{"formula": "tetragonal scheelite BiVO4", "sg": "I41/a", "xc": "r²SCAN+rVV10", "enthalpy of formation [eV per atom]": -2.17}
{"formula": "MgAcSi", "sg": "P4/nmm, #129", "xc": "r²SCAN", "enthalpy of formation [eV per atom]": -0.51}
{"formula": "V3RhAl2O12", "sg": "C2/m, #12", "xc": "r²SCAN", "enthalpy of formation [eV per atom]": -2.51}
{"formula": "Mn2B (dimanganese boride)", "sg": "I4/mcm, #140", "xc": "GGA-PBE", "enthalpy of formation [eV per atom]": -0.39, "lab value": "formation enthalpy -91.6 kJ/mol (tetragonal, 298 K)"}
{"formula": "Ga3Ni2Ba2Si", "sg": "Cm, #8", "xc": "r²SCAN", "enthalpy of formation [eV per atom]": -0.49}
{"formula": "Hg2SrF6", "sg": "Immm, #71", "xc": "r²SCAN", "enthalpy of formation [eV per atom]": -2.48}
{"formula": "NiBaGe2", "sg": "Cmcm, #63", "xc": "r²SCAN", "enthalpy of formation [eV per atom]": -0.47}
{"formula": "PdRuLa2", "sg": "Amm2, #38", "xc": "r²SCAN", "enthalpy of formation [eV per atom]": -0.52}